compound & space group & case & method & remark & result & measured \\
\hline
rhombohedral YOF & R-3m & point defect Bi_Y, each chemical potential set to the energy per atom of the pure element & HSE06 hybrid DFT & a hybrid suits this metal reservoir poorly; not checked against measurements & defect formation energy at mid-gap 6.98 eV; stable charge state q at midgap EF 0.00 e; formation energy at the VBM for charge state +2 4.57 eV; formation energy at the VBM for charge state +1 5.69 eV; formation energy at the VBM for charge state 0 6.98 eV & - \\
fluorinated In2O3(111) surface of the bixbyite phase at a F coverage of 3.4 nm⁻² & - & ligand transfer F* + SiHCl(CH3)2 → Cl* + SiHF(CH3)2, which hands Cl to a top In atom (originally bonded to 3 O and 3 F), surface unit cell of 1.78 nm² & RPBE//r²SCAN+rVV10 & not checked against measurements; the reagent may bind far more strongly at the surface's O & ΔE_ads before reaction (negative if bound) 0.37 eV & - \\
CH2CH2OH on the Ru(0001) surface at a cod precoverage of 1.3 molecules nm⁻² & - & 1.59 nm² cell, cod: 1,5-cyclooctadiene & optB88-vdW//rev-vdW-DF2 & the same calculation in rev-vdW-DF2 missed its lab check on clean surfaces; the clean surface's cell may differ in width & adsorption energy relative to that on the clean surface (positive = destabilized) 0.21 eV & - \\
a 5-layer stack of MoSe2 in AbA BcB CaC BcB AbA stacking & - & sites lettered from the bottom, anions in capitals & rev-vdW-DF2 with spin-orbit coupling & not checked against measurements & Γ-point valence band edge referenced to the upper vacuum level -5.130 eV; layer 1 contribution to the VBM (layers counted from the bottom) 3 %; layer 2 contribution to the VBM (layers counted from the bottom) 24 %; layer 3 contribution to the VBM (layers counted from the bottom) 46 %; layer 4 contribution to the VBM (layers counted from the bottom) 24 %; layer 5 contribution to the VBM (layers counted from the bottom) 3 % & - \\
hydroxylated monoclinic HfO2(-111) with terminal and bridging OH densities of 2.3 and 2.3 nm⁻² respectively & - & band of the wag of CH2 bonded to C and Si (mixed with the rock of CH3 bonded to C; one mode per cell) at the reacting site after the step O-H* + Si(nPr)Cl3 → O-Si(nPr)Cl2* + HCl, 1.3 nm² supercell & DFT (PBEsol) & not checked against measurements; the product may have lower forms; rough, from few k-points & infrared intensity per cell, sum of the two in-plane polarizations 2.5 km/mol & - \\
amorphous In-Ga oxide (In:Ga = 2:1) & - & O atom (bonded to 2 In and 1 Ga at 1.88 to 2.24 Å), defect-free, quenched sample 6 & HSE06 on r²SCAN geometries & such values missed their lab check; a learned potential made the glass & ¹⁷O quadrupole coupling constant (C_Q) 4.62 MHz & - \\
diamond cubic Si & Fd-3m & interstitial Ru, net spin 1 μB at charge +1 and 2 μB at charge 0 & DD-r²SCAN & - & trap level Et − Ev (0/+1) 0.07 eV; trap depth Ec − Et (0/+1) 1.08 eV & Si (Fd-3m): defect level above the valence band = 0.26 eV (for Ru, donor, interstitial (uncertain)), defect level above the valence band = 0.26 eV (for Ru, donor, probably interstitial, activation energy) \\
SiC & P63mc & vanadium on the silicon sublattice at the Si core of a basal 90° Shockley partial, 4H polytype, Burgers vector 1/3⟨1-100⟩, line along ⟨11-20⟩, glide plane (0001), core structure: glide set, with the single-period reconstruction, one defect per 12.3 Å of line & dielectric-dependent r²SCAN hybrid on r²SCAN geometries & the same calculation in r2SCAN missed its lab check in Si & binding energy to the dislocation in charge state 0 (positive = attractive) 1.00 eV & - \\
the product complex of the gas-phase ligand exchange Al(CH3)2Cl + BBr3 → Al(CH3)BrCl + BBr2CH3 & - & singlet & ωB97M-V//ωB97X-D3(BJ) & not checked against measurements & 298 K enthalpy referenced to the isolated reactants -150.4 kJ/mol & - \\
ZrHfO4 & Pc & Ta_Hf–Al_Hf, polar orthorhombic phase, Hf and Zr in alternate (001) planes, charge -1, spin 1/2, about C1 symmetry, nucleus: Zr with 7 O at 2.08 to 2.29 Å, 3.39 Å from the atom with the most spin & DD-PBE0 on HSE06 geometries & not checked against measurements & CQ(⁹¹Zr) 31.9 MHz & - \\
elementary step HCOOH(ad) → HCOO(ad) + H(ad) on acac-modified Rh(111) (ligand density 1.9 nm⁻²) & - & 1.57 nm² cell, acac: acetylacetonate & RPBE//rev-vdW-DF2 & - & forward barrier Ea,fwd, referenced to the adsorbed reactant 0.40 eV; Ea,rev (from separately adsorbed products) 0.65 eV & - \\
W_i in amorphous GeS2 & - & charge: 0, configurational average over supercells & PBEsol on r²SCAN geometries & not checked against measurements; a learned potential made the glass; a saddle is unconfirmed; the guest binds to a flaw of the glass in some cells; a lower path may be missing & overall barrier to travel 10 Å from the most stable position 4.32 eV & - \\